{"formula": "single H atom inserted into amorphous Ni50Zr50", "case": "single structural model, most stable position, neighboring zirconium atoms at 2.05, 2.09, 2.16 and 2.16 Å, no zero-point correction", "xc": "RPBE on rescaled r²SCAN geometries", "remark": "the same calculation in r2SCAN missed its lab check on diffusion barriers; a learned potential made the glass", "solution energy at the most stable site (per atom, from H2 gas) [eV]": -0.62}
{"formula": "dipolar dissociation (DD) channel e⁻ + GeH(NH2) → H⁻ + [Ge(NH2)]⁺ + e⁻ (gas phase)", "xc": "PBE0-D3(BJ)//ωB97X-D3(BJ)", "remark": "not checked against measurements", "thermochemical threshold energy at 0 K [eV]": 9.13}
{"formula": "MgF2(110)", "case": "reaction Mg* + 2 F* + 2 pyridine(g) → Mg vacancy + MgF2(py)2(g) (py = pyridine) at a top Mg atom (originally bonded to 5 F), 1.58 nm² cell", "xc": "r²SCAN+rVV10", "remark": "not checked against measurements", "overall reaction energy per atom removed [eV]": 3.57}
{"formula": "zinc-blende CdS", "sg": "F-43m, No. 216", "case": "Sb at the S position", "xc": "HSE06", "distance from the Sb atom to its nearest neighbour, S (charge +5) [Å]": 2.44, "displacement of the Sb atom from the lattice site (charge +5) [Å]": 2.06, "distance from the Sb atom to its nearest neighbour, S (charge +3) [Å]": 2.48, "displacement of the Sb atom from the lattice site (charge +3) [Å]": 1.53, "distance from the Sb atom to its nearest neighbour, S (charge +1) [Å]": 2.53, "displacement of the Sb atom from the lattice site (charge +1) [Å]": 0.72}
{"formula": "rhodium telluride RhTe2", "sg": "Pa-3, No. 205", "case": "structure optimized with r2SCAN", "xc": "LAK", "ballistic conductance per area (across the (001) plane) [×10¹⁵ S/m²]": 0.493, "ballistic conductance per area (across the (110) plane) [×10¹⁵ S/m²]": 0.501, "ballistic conductance per area (across the (111) plane) [×10¹⁵ S/m²]": 0.487}
{"formula": "clean W(110)", "case": "reaction Ru(tmm)(CO)3 → Ru(tmm)(CO)3* (between the inhibitors; Ru(tmm)(CO)3 = tricarbonyl(trimethylenemethane)ruthenium) at a full inhibitor layer of ethanol (bound by EtOH → C2H5O* + ½ H2; 6.7 per nm²), less one molecule per cell,, lateral cell area 1.48 nm², under 10 Pa of gas", "xc": "transition-state theory on r²SCAN+rVV10", "remark": "not checked against measurements; a structure isn't fully relaxed; from a constrained structure, not a true saddle; the inhibitors move aside, over an unknown barrier; the reference layer relaxed to a lower form; the top may be a constrained point on the way into the layer; with estimated vibrations", "log10 of the prefactor of the reaction from the adsorbed state in s⁻¹ (250 °C)": 10.7, "log10 of the rate constant of the reaction from the adsorbed state in s⁻¹ (250 °C)": 1.5}
{"formula": "6-cation-layer brookite TiO2(001) slab in vacuum", "case": "H2O adsorbed on both surfaces at 7 per 50 Å² each, indexed to lattice parameters 9.2, 5.4 and 5.1 Å", "xc": "r²SCAN+rVV10", "remark": "the same calculation in HSE06 missed its lab check; some molecules are loosely bound and turn easily; sensitive to the arrangement of H; the k-mesh can miss a band edge", "ionisation energy (from the bulk band edge, mean of both faces) [eV]": 6.86}
{"formula": "Ti(NMe2)4 adsorbed on bare AlN(10-10)", "case": "adsorbed without dissociation, 0.59/nm²", "xc": "r²SCAN+rVV10", "remark": "partly dissociated, with a bond stretched by over 18%", "net Bader charge on the adsorbate [e]": -0.37, "vacuum level shift on adsorption [eV]": -0.90}
{"formula": "amorphous HfO2 with 6.7×10¹⁴ OH/cm²", "case": "reaction [C4H9S]* + HfCl4 → Cl* + [C4H9S]HfCl3 at a full inhibitor layer of butanethiol (bound by BuSH + OH* → C4H9S* + H2O; 3.3 per nm²), simulation cell cross-section 1.19 nm²", "xc": "optB88-vdW//r²SCAN+rVV10", "remark": "not checked against measurements; from a constrained structure, not a true saddle; one patch of a glass that a learned potential made; the products lie above the transition state", "transition-state energy (relative to the separated reactants) [eV]": -0.47}
{"formula": "InGaZnO4 (amorphous, quench rate = 270 K/ps)", "case": "Ga atom (bonded to 4 O; 3.36 Å from the defect) at an O vacancy (charge 0; the missing O was bonded to 2 In and 1 Ga; nearest metals In at 1.0 Å, In at 2.2 Å, Ga at 2.9 Å, Ga at 3.4 Å and Zn at 3.7 Å)", "xc": "HSE06 on r²SCAN geometries", "remark": "such values missed their lab check; a learned potential made the glass; the structure isn't a minimum in HSE06", "quadrupole coupling C_Q of ⁷¹Ga [MHz]": -8.3}
{"formula": "clean Mo(110)", "case": "reaction Ru(tmm)(CO)3 → C7H5O3Ru* + H* (by C-H scission; Ru(tmm)(CO)3 = tricarbonyl(trimethylenemethane)ruthenium) at a full inhibitor layer of butylphosphonic acid (bound by BuPO3H2 → PC4H10O3* + ½ H2; 5.9 per nm²), simulation cell cross-section 1.54 nm²", "xc": "r²SCAN+rVV10", "remark": "not checked against measurements; from a constrained structure, not a true saddle", "transition-state energy (relative to the separated reactants) [eV]": 9.79, "activation barrier (from the adsorbed state) [eV]": 10.16, "shift of the transition-state energy by the inhibitor (inhibited less uninhibited surface, each at its best site) [eV]": 14.97}
{"formula": "atomic O adsorbed on α-cristobalite SiO2(101) with 4.9 OCH3 per nm²", "case": "coverage 0.61 per nm², reacted: OH (with H from the surface, on C)", "xc": "HSE06-D3//r²SCAN+rVV10", "remark": "not checked against measurements", "reactive adsorption energy from the gas (negative if exothermic) [eV]": -4.79, "reactive adsorption energy (against half a free O2 molecule) [eV]": -2.08}
{"formula": "BNb5Si3", "sg": "P63/mcm, No. 193", "case": "structure optimized with r2SCAN", "xc": "r²SCAN", "ballistic conductance per area (across the (0001) plane) [×10¹⁵ S/m²]": 0.502, "ballistic conductance per area (across the (10-10) plane) [×10¹⁵ S/m²]": 0.436, "ballistic conductance per area (across the (11-20) plane) [×10¹⁵ S/m²]": 0.437, "ballistic conductance per area (across the (10-11) plane) [×10¹⁵ S/m²]": 0.475}
{"formula": "reaction CH3CF3⁺(g) → CF3CH2(g) + H⁺(g)", "case": "parent molecule: 1,1,1-trifluoroethane", "xc": "ωB97M-V//ωB97X-D3(BJ)", "remark": "not checked against measurements", "dissociation energy at 0 K [eV]": 5.70}
{"formula": "clean Au(111)", "case": "ordered monolayer of the carboxylic acid C5H10O2 (R-COOH → RCOO* + ½ H2, R = butyl), packing density 4.58 molecules/nm², 1 per supercell", "xc": "rev-vdW-DF2", "remark": "this kind of calculation missed its lab check; without the herringbone reconstruction", "monolayer thickness (from the uncoated surface's top atom to the molecules', not counting H) [Å]": 7.1}
{"formula": "LaPd intermetallic", "sg": "Cmcm, No. 63", "case": "r²SCAN geometry, a < c < b setting", "xc": "r²SCAN + spin-orbit coupling", "ballistic conductance per area (across the (111) plane) [×10¹⁵ S/m²]": 0.653}
{"formula": "amorphous SiOC (9 at.% C, no H, modeled as Si42C10O64)", "case": "reaction Si-C + H2 → Si-H + H-C of one molecule with one Si-C bond, cleavage of one 2.05 Å bond chosen for a low-lying transition state, between an attacked Si bonded to 2 O and 2 C and a leaving C bonded to 4 Si at 100°, 101° and 113° to the cleaved bond", "xc": "rev-vdW-DF2 on r²SCAN+rVV10 geometries", "remark": "not checked against measurements; the glass is a bond-switching model", "energy of the molecule beside the bond before it reacts (relative to the free gas and the empty glass) [eV]": -0.14}
{"formula": "Si2H6* decomposition to SiH3SiH2* and H* on the (111) face of iridium carrying 3.1 acetylacetonate groups per square nanometer", "case": "1.61 nm² cell, acac: acetylacetonate", "xc": "harmonic transition-state theory on RPBE//rev-vdW-DF2", "remark": "the layer rearranges into a lower form than its reference; the layer rearranges into a higher form than its reference, and a lower one may exist; the layer has a lower arrangement that the search missed; the barrier may be too high, as the path starts above the reactants' lowest state; the search may have missed a lower arrangement of the layer; the saddle is mainly another motion than the bond's breaking", "log10 of the backward rate constant in s⁻¹ (300 °C, per site at unit coverages)": 0.3}
{"formula": "ethylcyclopentadiene dehydrogenation (EtCpH* → EtCp* + H*) on Co(0001)", "case": "EtCpH: 1-ethylcyclopentadiene", "xc": "harmonic transition-state theory on RPBE//rev-vdW-DF2", "remark": "the reactant is unbound in this method, so this means little", "log10 of the forward rate constant in s⁻¹ (200 °C)": 11.4, "log10 of the forward rate constant in s⁻¹ (300 °C)": 11.7, "log10 of the forward rate constant in s⁻¹ (400 °C)": 12.0}
{"formula": "gaseous HfCl3(NC4H8)", "case": "name: trichloro(pyrrolidino)hafnium", "xc": "ωB97X-D3(BJ)", "shortest Hf-Cl distance (center to ligand) [Å]": 2.337, "longest Hf-Cl distance (center to ligand) [Å]": 2.350, "Hf-N distance [Å]": 1.971, "smallest Cl-Hf-Cl angle [degrees]": 109, "largest Cl-Hf-Cl angle [degrees]": 114, "Cl-Hf-N angle [degrees]": 107}
{"formula": "the aqueous cleavage of the Si-N bond of Si(OPO(OH)2)(OH)2-NHSiH3 (a cluster model of nitride in phosphoric acid) by HF with H3O⁺", "case": "3 further explicit waters, etchant at 1 mol/L, its parts already together, associative path", "xc": "LC-ωPBE-D3(BJ)/SMD//B3LYP-D4", "remark": "this method missed its lab check; ωB97M-V's Si-N barriers are far below those from measured etch rates", "Gibbs energy barrier at 25 °C (largest rise from the reactants or any minimum reached first) [kJ/mol]": 21.7, "log10 of the Eyring rate per bond in s⁻¹ (25 °C, 1 mol/L of preassociated etchant)": 9.0}
{"formula": "gaseous Si(OH)3(OMe)", "case": "name: trihydroxy(methoxy)silane", "xc": "binary-encounter-Bethe (BEB) theory on Hartree-Fock orbitals with an ωB97M-V threshold", "remark": "not checked against measurements", "total electron-impact ionization cross section at 100 eV [Å²]": 11.4, "total electron-impact ionization cross section at 200 eV [Å²]": 9.77, "total electron-impact ionization cross section at 500 eV [Å²]": 6.07, "total electron-impact ionization cross section at 1000 eV [Å²]": 3.76}
{"formula": "CH2 adsorbed on a free monolayer of MoS2", "case": "coverage 0.72 per nm², intact", "xc": "rev-vdW-DF2//r²SCAN+rVV10", "remark": "not checked against measurements", "adsorption energy (negative if bound) [eV]": -2.06}
{"formula": "planar-constrained hexagonal h-Al0.67Sc0.33N with 16.7% of the cations replaced by B", "case": "on a wurtzite-phase (0001) template at -3% epitaxial strain, single quasirandom Al24Sc16B8N48 supercell", "xc": "r²SCAN", "remark": "not checked against measurements", "energy relative to the wurtzite film [meV per formula unit]": 251.6}